DFT results

With PBE+D3(BJ), we obtain for a sheet of InGa2Se2S a conduction band minimum below the vacuum level of 4.02 eV.

Calculations on a (110)-oriented surface of Nowotny–Juza LiZnP (slab thickness = 14.2 Å) with WC yield a surface energy of 0.78 J/m².

Calculations on Al5 Co2 Rh3 [C2/m] with SevenNet-0 (machine-learned potential) (remark: without LO-TO splitting) yield a maximum zone-center phonon frequency (no LO-TO splitting) of 304 1/cm.

Calculations on a (001)-oriented surface of Hf1 O4 V1 [P2<sub>1</sub>] (slab thickness = 14.9 Å) with HSE06 (remark: doubtful: the step to a band edge, which was taken from another method's bands, may not hold here) yield an ionization potential (IP) of 4.15 eV.

Calculations on Ag12 Al1 Sb2 Si1 [Fmm2] with rSCAN (remark: doubtful: it includes the strain energy of another functional's geometry) yield an excess enthalpy over a mechanical mixture of Pmm2 Ag<sub>6</sub>SiSb and Pmm2 Ag<sub>6</sub>AlSb of 0.553 meV per atom.

Calculations on a (110)-oriented surface of zinc-blende GaAs [F-43m] (slab thickness = 16.1 Å) with Tersoff (force field) yield a surface energy of 0.92 J/m². Experiment gives the (110) surface of GaAs (F-43m) a surface energy of 0.73 J/m² (single crystal, (110) face, indentation bend fracture).

Calculations on a (110)-oriented surface of rock-salt ScN (slab thickness = 6.3 Å) with LDA yield an ionization potential (IP) of 3.78 eV.

Calculations on C2 N3 Nb2 Ti3 [Imm2] with PBE yield a calculated band gap E<sub>g</sub> of 0.00 eV.